Computed values

1. MgSnP (R-3m), (0001) surface, film 9.1 angstroms in thickness: DFT (r2SCAN) computed band gap 0.50 eV
2. Cd2SeTe (Pmn2_1), (100) surface, film 8.9 angstroms in thickness: HSE06@PBE computed band gap 2.07 eV
3. Ir3Ge (I4/mcm): hybrid DFT (HSE06) computed band gap 0.00 eV
4. Cr2Ta2C3 (C2/m), (001) surface, 9.7 Å film: DFT (LDA) computed band gap 0.00 eV
5. Ag2In (I4_1/amd): DFT (PBEsol) computed band gap 0.00 eV
6. Co4PdPt2Mn2 (C2/m): HISS computed band gap 0.00 eV
7. Na2SnGeF4Br2 (Pm): DD-r2SCANH computed band gap 5.59 eV
8. Cu2Ge3O8 (C2/m): HISS (remark: not the ground state) computed band gap 4.75 eV
9. Ti2AlO5 (Cmcm), (001) surface, film 14.5 angstroms in thickness: DFT (PBEsol) computed band gap 0.00 eV
10. KHfBr2Cl (Cmcm): DFT (PBEsol) computed band gap 0.00 eV
11. RbBaBr3 (Pmmn), (100) surface, film 9.8 angstroms in thickness: vdW-DF3-opt2 computed band gap 3.56 eV
12. Ga6N3PAs2 (P31m): DFT (PBEsol) computed band gap 0.00 eV
13. HfP2O6F2 (P-3m1): HISS+SOC computed band gap 7.82 eV
14. Ta5Rh (P4/mmm), (110) surface, 9.2 Å film: r2SCAN+D3(BJ)-ATM computed band gap 0.00 eV
15. Fr2BiF6 (P-3m1), (10-10) surface, film 11.4 angstroms in thickness: hybrid DFT (HSE06) computed band gap 0.00 eV
16. SmNi2Si2 (I4/mmm): N12 computed band gap 0.00 eV